Simulation summary

Calculations on Mo3Te4 (No. 148) with DFT (r2SCAN) yield a percent change of axes for 1 percent of volume (a) of 0.32 and a percent change of axes for 1 percent of volume (c) of 0.36.
Calculations on HfSrTeO6 (No. 163) with DFT (r2SCAN) yield a percent change of axes for 1 percent of volume (a) of 0.13 and a percent change of axes for 1 percent of volume (c) of 0.73.
Calculations on ZnAlAsS (R3m) with DFT (r2SCAN) yield a percent change of axes for 1 percent of volume (a) of 0.34 and a percent change of axes for 1 percent of volume (c) of 0.32.
Calculations on D022 tantalum trialuminide with DFT (r2SCAN) yield a percent change of axes for 1 percent of volume (a) of 0.33 and a percent change of axes for 1 percent of volume (c) of 0.34.
Calculations on tetragonal strontium stannate with DFT (r2SCAN) yield a percent change of axes for 1 percent of volume (a) of 0.36 and a percent change of axes for 1 percent of volume (c) of 0.27.
Calculations on La6PtO12 (R-3) with DFT (r2SCAN) yield a percent change of axes for 1 percent of volume (a) of 0.32 and a percent change of axes for 1 percent of volume (c) of 0.35.
Calculations on MnCa6N5 (No. 193) with DFT (r2SCAN) yield a percent change of axes for 1 percent of volume (a) of 0.33 and a percent change of axes for 1 percent of volume (c) of 0.34.
Calculations on In2CdGeAs4 (No. 121) with r2SCAN+rVV10 yield a percent change of axes for 1 percent of volume (a) of 0.32 and a percent change of axes for 1 percent of volume (c) of 0.36.
With r2SCAN+rVV10, we obtain for C10H14B2Cl4MnN2O4 (P-1) a percent change of axes for 1 percent of volume (a) of 0.46, a percent change of axes for 1 percent of volume (b) of 0.16 and a percent change of axes for 1 percent of volume (c) of 0.22.
With r2SCAN+rVV10, we obtain for Na3ErCl6 (P21/c) a percent change of axes for 1 percent of volume (a) of 0.44, a percent change of axes for 1 percent of volume (b) of 0.19 and a percent change of axes for 1 percent of volume (c) of 0.43.
Calculations on Zr3Lu4O12 (No. 2) with DFT (r2SCAN) yield a percent change of axes for 1 percent of volume (a) of 0.24, a percent change of axes for 1 percent of volume (b) of 0.26 and a percent change of axes for 1 percent of volume (c) of 0.50.
With DFT (r2SCAN), we obtain for RhMg2 (No. 139) a percent change of axes for 1 percent of volume (a) of 0.07 and a percent change of axes for 1 percent of volume (c) of 0.86.
Calculations on Fe2HfSi2 (No. 57) with DFT (r2SCAN) yield a percent change of axes for 1 percent of volume (a) of 0.30, a percent change of axes for 1 percent of volume (b) of 0.35 and a percent change of axes for 1 percent of volume (c) of 0.35.
Calculations on VAlLa3S7 (No. 173) with DFT (r2SCAN) yield a percent change of axes for 1 percent of volume (a) of 0.22 and a percent change of axes for 1 percent of volume (c) of 0.56.
With DFT (r2SCAN), we obtain for B6C (No. 166) a percent change of axes for 1 percent of volume (a) of 0.28 and a percent change of axes for 1 percent of volume (c) of 0.44.
With DFT (r2SCAN), we obtain for V2AlC MAX phase (P63/mmc) a percent change of axes for 1 percent of volume (a) of 0.34 and a percent change of axes for 1 percent of volume (c) of 0.31.
With DFT (r2SCAN), we obtain for ordered Mg0.75Hg0.25O (No. 65) a percent change of axes for 1 percent of volume (a) of 0.33, a percent change of axes for 1 percent of volume (b) of 0.31 and a percent change of axes for 1 percent of volume (c) of 0.36.
With DFT (r2SCAN), we obtain for calcium molybdate (No. 141) a percent change of axes for 1 percent of volume (a) of 0.36 and a percent change of axes for 1 percent of volume (c) of 0.29.
With r2SCAN+rVV10, we obtain for chalcopyrite silver aluminum telluride a percent change of axes for 1 percent of volume (a) of 0.32 and a percent change of axes for 1 percent of volume (c) of 0.37.
Calculations on La2GeO7C (No. 2) with DFT (r2SCAN) yield a percent change of axes for 1 percent of volume (a) of 0.35, a percent change of axes for 1 percent of volume (b) of 0.32 and a percent change of axes for 1 percent of volume (c) of 0.28.
With DFT (r2SCAN), we obtain for ilmenite-type ZnTiO3 (R-3) a percent change of axes for 1 percent of volume (a) of 0.26 and a percent change of axes for 1 percent of volume (c) of 0.48.
With DFT (r2SCAN), we obtain for Al2CS (No. 122) a percent change of axes for 1 percent of volume (a) of 0.34 and a percent change of axes for 1 percent of volume (c) of 0.32.
Calculations on Nb3S4 (No. 176) with DFT (r2SCAN) yield a percent change of axes for 1 percent of volume (a) of 0.44 and a percent change of axes for 1 percent of volume (c) of 0.12.
Calculations on BaSrSiS4 (P21/m) with r2SCAN+rVV10 yield a percent change of axes for 1 percent of volume (a) of 0.56, a percent change of axes for 1 percent of volume (b) of 0.33 and a percent change of axes for 1 percent of volume (c) of 0.05.
With DFT (r2SCAN), we obtain for CaCu2Ge2 (I4/mmm) a percent change of axes for 1 percent of volume (a) of 0.37 and a percent change of axes for 1 percent of volume (c) of 0.25.
Calculations on RuIrO4 (Cmmm) with DFT (r2SCAN) yield a percent change of axes for 1 percent of volume (a) of 0.40, a percent change of axes for 1 percent of volume (b) of 0.42 and a percent change of axes for 1 percent of volume (c) of 0.18.
Calculations on InZnAsTe (No. 160) with r2SCAN+rVV10 yield a percent change of axes for 1 percent of volume (a) of 0.33 and a percent change of axes for 1 percent of volume (c) of 0.34.
Calculations on GaTi4C2 (No. 63) with DFT (r2SCAN) yield a percent change of axes for 1 percent of volume (a) of 0.30, a percent change of axes for 1 percent of volume (b) of 0.34 and a percent change of axes for 1 percent of volume (c) of 0.36.
Calculations on MnZnF5 (No. 15) with r2SCAN+U yield a percent change of axes for 1 percent of volume (a) of 0.29, a percent change of axes for 1 percent of volume (b) of 0.24 and a percent change of axes for 1 percent of volume (c) of 0.45.
With DFT (r2SCAN), we obtain for Co3C (Pnma) a percent change of axes for 1 percent of volume (a) of 0.27, a percent change of axes for 1 percent of volume (b) of 0.40 and a percent change of axes for 1 percent of volume (c) of 0.34.
With DFT (r2SCAN), we obtain for Ni4ScAs2 (No. 136) a percent change of axes for 1 percent of volume (a) of 0.39 and a percent change of axes for 1 percent of volume (c) of 0.23.
With DFT (r2SCAN), we obtain for MoPt (Pmma) a percent change of axes for 1 percent of volume (a) of 0.31, a percent change of axes for 1 percent of volume (b) of 0.33 and a percent change of axes for 1 percent of volume (c) of 0.36.